Simulation summary

formula & symmetry & theory & remark & result & experiment \\
\hline
tetragonal Na2LaZn2P3 & I4/mmm, tetragonal & r2SCAN+rVV10 & - & magnetic moment 0.00 μB/atom & - \\
SmPd6In & Fm-3m & r²SCAN & 4f moments left out & magnetic moment 0.00 μB/atom & - \\
Er2RhPt & P4/mmm & GGA-PBE & 4f moments left out & magnetic moment 0.00 μB/atom & - \\
K2ZnTe2 & P-4m2 & r²SCAN & - & formation energy -0.94 eV/atom & - \\
tetragonal Pb2TiTeO6 & P4mm, tetragonal & r2SCANh & - & volume 15.2 Å³/atom & - \\
Rh2O3(II)-type ferric oxide & - & r2SCAN+U & - & formation energy -1.65 eV/atom & Fe2O3 (haematite, R-3c): formation enthalpy = -824.2 kJ/mol, or -1.708 eV/atom (298.15 K) \\
tetragonal BOBr & P4_1, tetragonal & HSE & - & calculated least direct gap 5.63 eV & - \\
orthorhombic strontium carbonate (SrCO3) & Pmmn, orthorhombic & GGA-PBE & - & density 3.24 g/cm³; cohesive energy 6.00 eV/atom & SrCO3 (strontianite, Pnma): density = 3.8 g/cm³ (specific gravity of mineral) \\
tetragonal Pb2TiO6 & P4_2/mnm, tetragonal & r²SCAN & - & bulk modulus 172 GPa & - \\
trigonal Zr2N2Se & P-3m1, trigonal & r2SCAN+rVV10 & - & density 6.31 g/cm³; energy above competing phases 13 meV/atom; cohesive energy 6.78 eV/atom & - \\
CrThS3 & Pnma & r²SCAN & - & magnetic moment 0.00 μB/atom & - \\
monoclinic Cs2TlSbI6 & C2/m, monoclinic & r²SCAN & - & formation energy -1.04 eV/atom & - \\